Calculated properties

With r²SCAN+rVV10, we obtain for the reaction MoOCl4 → MoOCl3* + Cl* on bare NiAl(110) (0.92 nm² cell) a Bader charge of the reacting Al atom at the transition state of 1.84 e, a Bader charge of the reacting Mo atom at the transition state of 1.78 e and a Bader charge of the reacting Cl atom at the transition state of -0.75 e.
Calculations on the reaction Al(iBu)3 → Al(iBu)2* + iBu* (Al(iBu)3 = triisobutylaluminium) at a full inhibitor layer of aniline (bound by aniline → C6H6N* + ½ H2; 1.9 per nm²) on bare Ru(0001) slab (simulation cell cross-section 1.57 nm²) with r²SCAN+rVV10 (remark: an unconfirmed saddle) yield a Bader charge of the reacting Al atom at the transition state of 2.15 e and a Bader charge of the reacting C atom at the transition state of -0.29 e.
Calculations on the reaction MoCl5 → MoCl4* + Cl* at a full inhibitor layer of phenylphosphonic acid (bound by PhPO3H2 + OH* → PC6H6O3* + H2O; 3.6 per nm²), less one molecule per cell, on a-Al2O3 (7.2 OH/nm²) (simulation cell cross-section 1.11 nm²) with r²SCAN+rVV10 (remark: an unconfirmed saddle; one patch of a glass that a learned potential made; the reference layer relaxed to a lower form; the slab has a lower form) yield a Bader charge of the reacting Al atom at the transition state of 2.57 e, a Bader charge of the reacting O atom at the transition state of -1.29 e, a Bader charge of the reacting Mo atom at the transition state of 2.21 e and a Bader charge of the reacting Cl atom at the transition state of -0.62 e.
Calculations on the reaction AlCl3 → AlCl2* + Cl* at a full inhibitor layer of aniline (bound by aniline → C6H6N* + ½ H2; 2.6 per nm²) on bare Mo(110) slab (simulation cell cross-section 1.54 nm²) with r²SCAN+rVV10 (remark: the inhibitors move aside, over an unknown barrier) yield a Bader charge of the reacting Al atom at the transition state of 2.02 e and a Bader charge of the reacting Cl atom at the transition state of -0.72 e.